Calculated properties

When SrMg2As2O8 (R-3, rhombohedral) is calculated with HSE, the volume is 12 Å³ per atom.
When MgCrFe2B4 (Pmmm, orthorhombic) is calculated with rVV10, the volume is 9 Å³ per atom.
We ran HSE on MnPd (P4/mmm, tetragonal) (under 3 GPa) (remark: not the ground state) and found that its density of states within about 0.2 eV of the Fermi level is 0.324 states/eV per atom, its spin polarisation near the Fermi level is -16.78 % and its largest spin moment on one atom is 4.453 μB. In experiments on MnPd (CuAuI type, P4/mmm) at ambient pressure, the ordered moment is 4.4 μB (for Mn, 298 K, neutron diffraction).
We ran GGA-PBEsol on HfTi5Ga2O2 (Amm2) and found that its formation energy is -1.4 eV per atom.
We ran HSE on FeCo2InN (P4/mmm, tetragonal) (remark: doubtful) and found that its shear modulus (Hill average) is 94.29 GPa, its Young's modulus (Hill average) is 241.8 GPa, its elastic constant C11 is 293.9 GPa, its elastic constant C12 is 135.5 GPa, its elastic constant C13 is 105.3 GPa and its elastic constant C33 is 393.3 GPa.
We ran HSE on Sn3AsO4F3 (P1, triclinic) (using the Ge3AsO4F3 cell parameters) and found that its calculated smallest direct gap is 4.263 eV.
When AuRhO2 (R-3m, rhombohedral) (sheared by +5.4% between the [1-100] and [0001] axes) is calculated with HSE, the energy relative to the unstrained cell is 4.061 meV/atom and the shear stress is 1.925 GPa.
When Ni3PdPt4Pb4 (I4mm) is calculated with PET-OMat-S (machine-learned potential), the bulk modulus is 108 GPa.